Computed values

compound & space group & theory & magnetization M [μ_B/atom] \\
\hline
Li3Sc(BO3)2 & P-3 & r²SCAN & 0.00 \\
Cd2In2LaLu & P3m1, #156 & r²SCAN & 0.00 \\
rubidium orthovanadate & I-42m, #121 & r²SCAN & 0.00 \\
Ba6O12W & R-3, #148 & r²SCAN & 0.00 \\
La2Th & I4/mmm & r²SCAN & 0.00 \\
AlCu2Zn & Fm-3m, #225 & PBE & 0.00 \\
F6Ge3Te & P1, #1 & r2SCAN+D4 & 0.00 \\
Sr2Si5N8 & Pmn21 & r²SCAN & 0.00 \\
CaCu5-type Cu5Sr & - & r²SCAN & 0.00 \\
layered LiCoO2 & R-3m & r²SCAN & 0.00 \\
CuIn2 & P4/mmm & r²SCAN & 0.00 \\
MgGaF3 & R3m & r2SCAN+rVV10 & 0.00 \\
Mn2Pd4BiSb & R-3m & PBE & 1.08 \\
NbO2(ClO2) & P1 & r2SCAN+rVV10 & 0.00 \\
CaGePt & I41md, #109 & PBEsol & 0.00 \\
NaSnBr3 & Cm & r2SCAN+rVV10 & 0.00 \\
B2BaSe4 & I4/m, #87 & r2SCAN+rVV10 & 0.00 \\
F6LuNa3 & P-1, #2 & r²SCAN & 0.00 \\
vanadium antimonate & Cc, #9 & r²SCAN & 0.00 \\
Hg4Pd & Im-3m, #229 & r²SCAN & 0.00 \\
ClNbSe & R3m, #160 & r²SCAN & 0.00 \\
AuNV3 & Pm-3m, #221 & PBEsol & 0.00 \\
HfI2Se & Pnma, #62 & r2SCAN+rVV10 & 0.00 \\
Ga4P4S13Se3 & P1, #1 & HSE06+D3 & 0.00 \\
LaSn6Y & Fm-3m, #225 & r²SCAN & 0.00 \\
FrBaP & P4/nmm & r2SCAN+rVV10 & 0.00 \\
As2NaSn2 & P63/mmc, #194 & r2SCAN+rVV10 & 0.00 \\
BaIn2Pt2 & I4/mmm, #139 & r²SCAN & 0.00 \\
LaCdInGa2 & I-4m2 & r²SCAN & 0.00 \\
GeAs & R3m & r2SCAN+rVV10 & 0.00 \\
NaGaI4 & I-4 & r2SCAN+rVV10 & 0.00 \\
Rb3V3O6(BO3)2 & P31m & r²SCAN & 0.00 \\